Simulation summary

compound  method  remark  result
tetragonal CdZnTe2(100) [zincblende (110)] on a tetragonal InGaSb2(100) [zincblende (110)] substrate  r2SCAN+rVV10 with HSE06 band edges  not checked against measurements  valence offset (film less substrate) -0.76 eV; conduction offset (film less substrate) 0.66 eV
Cmcm TiSi2(010) on P-4m2 InGaAs2(100) [zincblende (110)]  r2SCAN+rVV10 with HSE06 band edges  this method failed a lab check: a barrier's change between two metals on one substrate  electron barrier 0.05 eV; hole barrier 0.51 eV